DFT results

Crystal	Symmetry	Case	Theory	Remark	Result
Al3Ga2InN6	P3m1	uniaxial strain ε = -1% along [0001]	PET-OMat-S (machine-learned potential)	-	strain energy per atom 1.162 meV per atom; applied uniaxial stress (σ > 0 for tension) -3.067 GPa
SnWS4	Imma	+1.5% biaxial strain in the (001) plane, other dimensions held	PET-OMAD-S (machine-learned potential)	-	strain energy per atom 2.701 meV per atom; ⟨σ_∥⟩ (tension positive) 1.298 GPa
WSnO5	Pmn21	uniaxial strain ε = -1.2% along [001]	DFT-PBEsol	-	strain energy per atom 1.137 meV per atom; applied uniaxial stress (σ > 0 for tension) -1.965 GPa
rhombohedral Sb	R-3m	-2.25% uniaxial strain along [1-100], other dimensions held	DFT-r2SCAN	-	strain energy per atom 5.194 meV per atom; applied uniaxial stress (σ > 0 for tension) -2.254 GPa
Cd2TiSnO6	R3	-1.6% biaxial strain in the (0001) plane	DFT-r2SCAN	doubtful	strain energy per atom 6.716 meV per atom
c-boron monophosphide	-	uniaxial strain ε = -0.5% along [111]	PET-OMat-S (machine-learned potential)	-	strain energy per atom 0.321 meV per atom; applied uniaxial stress (σ > 0 for tension) -1.810 GPa
marcasite-type FeP2	Pnnm	+4.5% biaxial strain in the (001) plane	DFT-PBEsol	doubtful	strain energy per atom 74.01 meV per atom
In4ZnMgO8	F-43m	biaxially strained by -3% in the (001) plane	PET-OMat-S (machine-learned potential)	-	strain energy per atom 14.01 meV per atom; ⟨σ_∥⟩ (tension positive) -5.946 GPa
Co2Mo	Fd-3m	biaxially strained by +1.2% in the (001) plane	PET-OMat-S (machine-learned potential)	-	strain energy per atom 4.172 meV per atom; ⟨σ_∥⟩ (tension positive) 4.532 GPa
SiGe	Cm	biaxially strained by +1.6% in the (010) plane	Tersoff (force field)	-	strain energy per atom 6.215 meV per atom; ⟨σ_∥⟩ (tension positive) 2.842 GPa
In3NAsSb	P3m1	biaxially strained by -0.8% in the (0001) plane	PET-MAD-S 1.6 (machine-learned potential)	-	strain energy per atom 1.079 meV per atom; ⟨σ_∥⟩ (tension positive) -0.831 GPa
GeS2 (germanium disulphide)	-	nanosheet, in-plane ε_xx = ε_yy = +1.6%	SCAN	-	strain energy per atom 3.139 meV per atom; mean in-plane 2D stress (positive = tensile) 1.210 N/m
HgCdSTe	P3m1	biaxially strained by -0.8% in the (0001) plane	DFT-PBEsol	-	strain energy per atom 1.024 meV per atom; ⟨σ_∥⟩ (tension positive) -0.627 GPa
SnO (tin(II) oxide)	-	nanosheet, in-plane ε_xx = ε_yy = +1%	DFT-PBEsol	-	strain energy per atom 1.339 meV per atom; mean in-plane 2D stress (positive = tensile) 0.741 N/m
NaNbO3 (sodium metaniobate)	R3m	biaxially strained by -0.75% in the (0001) plane	DFT-r2SCAN	-	strain energy per atom 1.238 meV per atom; ⟨σ_∥⟩ (tension positive) -2.143 GPa
NbSe2	-	sheet, -1.2% uniaxial strain in its plane, at right angles to a shortest lattice vector	PET-MAD-S 1.6 (machine-learned potential)	-	strain energy per atom 0.735 meV per atom; 2D uniaxial stress σ (positive in tension) -0.601 N/m
Cd2ZnCl6	-	sheet, +1.2% biaxial strain in its plane	DFT (LDA)	-	strain energy per atom 1.055 meV per atom; mean in-plane 2D stress (positive = tensile) 0.614 N/m
AlBN2	P3m1	+4.5% biaxial strain in (0001), no Poisson relaxation	DFT-PBEsol	-	strain energy per atom 55.12 meV per atom; ⟨σ_∥⟩ (tension positive) 21.86 GPa
GeSi2N4	Cc	uniaxially strained by +1% along [010], zero transverse strain	GFN1-xTB (tight binding)	-	strain energy per atom 1.056 meV per atom; applied uniaxial stress (σ > 0 for tension) 3.088 GPa
wurtzite indium monoantimonide	-	+3% biaxial strain in (11-20), no Poisson relaxation	DFT-PBE	-	strain energy per atom 16.10 meV per atom; ⟨σ_∥⟩ (tension positive) 2.296 GPa
SiO2 (silicon(IV) oxide)	Cc	uniaxial strain ε = -3% along [100]	Tersoff (force field)	-	strain energy per atom 3.957 meV per atom; applied uniaxial stress (σ > 0 for tension) -2.584 GPa
ScY2LaO6	R3	uniaxially strained by +2% along [11-20], zero transverse strain	MACE-MPA-0 (machine-learned potential)	-	strain energy per atom 4.373 meV per atom; applied uniaxial stress (σ > 0 for tension) 4.727 GPa
CdI2-type MgBr2	P-3m1	+1% biaxial strain in the (0001) plane	PBE+D3(BJ)	-	strain energy per atom 1.058 meV per atom; ⟨σ_∥⟩ (tension positive) 0.705 GPa
BaSrZrSnO6	F-43m	+1.5% uniaxial strain along [001]	PET-OMat-S (machine-learned potential)	-	strain energy per atom 2.259 meV per atom; applied uniaxial stress (σ > 0 for tension) 3.256 GPa
Sn8AuPd	C222	-2.25% biaxial strain in (001), no Poisson relaxation	DFT-r2SCAN	doubtful	strain energy per atom 12.47 meV per atom
Zr3HfO8	P1	-4.5% biaxial strain in (001), no Poisson relaxation	MACE-MPA-0+D3(BJ) (machine-learned potential)	-	strain energy per atom 76.14 meV per atom; ⟨σ_∥⟩ (tension positive) -22.87 GPa
In4CuAg3	Pmm2	biaxially strained by +1.5% in the (001) plane	PET-OMat-S (machine-learned potential)	-	strain energy per atom 2.131 meV per atom; ⟨σ_∥⟩ (tension positive) 1.058 GPa
ZnAg2C4N4S4	C2/c	uniaxial strain ε = -0.75% along [100]	PET-OMat-S (machine-learned potential)	-	strain energy per atom 0.082 meV per atom; applied uniaxial stress (σ > 0 for tension) -0.150 GPa
SnSi3O8	C2/m	uniaxially strained by +2% along [010], zero transverse strain	DFT-PBE	-	strain energy per atom 6.111 meV per atom; applied uniaxial stress (σ > 0 for tension) 10.82 GPa
cotunnite hafnium(IV) oxide	-	-2.25% biaxial strain in (100), no Poisson relaxation	DFT-r2SCAN	-	strain energy per atom 20.44 meV per atom; ⟨σ_∥⟩ (tension positive) -15.63 GPa
InNaI2O6	Pc	+1.5% biaxial strain in (001), no Poisson relaxation	DFT-PBEsol	-	strain energy per atom 1.836 meV per atom; ⟨σ_∥⟩ (tension positive) 1.115 GPa
MoTiN2	P-6m2	+1.6% biaxial strain in (0001), no Poisson relaxation	CHGNet 0.3.0 (machine-learned potential)	-	strain energy per atom 7.683 meV per atom; ⟨σ_∥⟩ (tension positive) 7.334 GPa